First-principles data

Crystal & Space group & Case & Functional & Remark & Result \\
\hline
TiTaC2(110) surface & P4/mmm, #123 & - & r2SCAN meta-GGA & - & E_surf 1.68 J/m^2 \\
TbNiZn(10-10) surface & P-62m, #189 & spin polarization neglected & r2SCAN meta-GGA & - & E_surf 1.39 J/m^2 \\
Y2Pt3Cu & R-3m, #166 & - & r2SCAN meta-GGA & - & E_f -1.02 eV atom⁻¹ \\
CdZn2Te3 & Cc, #9 & - & HSE06 hybrid DFT & - & calculated energy band gap 2.00 eV \\
Ba2ZnN2 & I4/mmm, #139 & - & HSE06 hybrid DFT & - & calculated smallest valence-to-conduction band separation at the same k-point 1.28 eV; calculated SOC-corrected band gap 1.17 eV \\
Hf4AlC2(011) surface & Cmcm, #63 & - & r2SCAN meta-GGA & - & E_surf 2.26 J/m^2 \\
AlHf3N4 & Pm-3m & (100) surface & r2SCAN+rVV10 & - & E_surf 1.65 J/m^2 \\
magnesite (magnesium carbonate) & R-3c, #167 & - & DD-RSH-CAM & - & calculated DD-RSH-CAM minimum direct gap minus fundamental gap 0.36 eV \\
tetragonal SrHfO3 & I4/mcm & interstitial Fe & the study of a defect (r2SCAN, against HSE06's band edges) & - & defect formation enthalpy at mid-gap EF under the growth conditions most favourable to the defect 3.26 eV; midgap interstitial formation energy E_form relative to the elemental phase 3.26 eV \\
Pb3TeSe2 & P-3m1, #164 & - & HSE06 hybrid DFT & - & calculated smallest valence-to-conduction band separation at the same k-point 0.89 eV; calculated SOC-corrected band gap 0.21 eV \\
ZnGa2SiAs4 & I-42m, #121 & interstitial Ag (Ag(i)) & a hydrogen-like model (on r2SCAN's band mass) & a hydrogen-like estimate & DD-RSH-CAM donor ionization energy 0.01 eV; DD-RSH-CAM depth of the defect's deepest level from the nearer band edge 0.01 eV \\
Pd8Si & I4/mmm & (301) surface & r2SCAN meta-GGA & - & WF 5.05 eV \\
Pt3Si & C2/m & (10-1) surface & r2SCAN meta-GGA & - & WF 5.17 eV \\
Ruddlesden–Popper NaNdTiO4 & P-421m, #113 & - & r2SCAN meta-GGA & 4f moments left out & net magnetization 0.00 μB per atom \\
CsNiAsO4 & R-3 & - & r2SCAN+U & - & modulus of rigidity 25 GPa; modulus of elasticity in tension 64 GPa \\
NiSi2 & Fm-3m & dilute Sb solute & r2SCAN meta-GGA & - & dissolution energy of antimony 1.98 eV; enthalpy of dissolution per Sb atom at saturation 1.98 eV; change in crystal volume on incorporating a single antimony impurity 14.4 Å3; binding energy of the antimony–vacancy complex 0.68 eV \\
Ba3Co8Rh2O17 & R-3m & - & r2SCAN meta-GGA & - & maximum magnetic moment on an individual atom 2.48 μB; magnetic polarization J 0.14 T; unsigned degree of spin polarisation at EF 99 %; E(lowest non-FM order) − E(FM) -6 meV per magnetic atom \\
Cd2ZnSe3 & Imm2, #44 & - & a fit to the RPA's screening (on r2SCAN's bands) & - & screening wave vector 1.19 Å⁻¹ \\
Ba2SiTe2S2 & P-1, #2 & - & r2SCAN+rVV10 & - & E_f -1.56 eV atom⁻¹ \\
Ta24W7Fe & Fmmm & dilute Fe solute & r2SCAN meta-GGA & - & solution energy E_sol of the solute 0.34 eV; dopant solution energy at the solubility limit 0.53 eV; ΔV per solute atom -4.7 Å3; vacancy–solute binding energy Eb 0.37 eV \\
Nb3Be2B4(111) surface & Cmmm, #65 & - & r2SCAN meta-GGA & - & E_surf 2.92 J/m^2 \\
Ba3Bi2MgO9 & P63/mmc, #194 & - & HSE06 hybrid DFT & - & calculated energy band gap 2.97 eV \\
RhCu4 & R-3m, #166 & - & r2SCAN meta-GGA & 59% if the elements aren't told apart & Wulff area ratio A_{hkl}/A_total for the dominant form 42 % \\
Zr3BN(011) surface & Cmcm, #63 & - & r2SCAN meta-GGA & - & WF 3.57 eV \\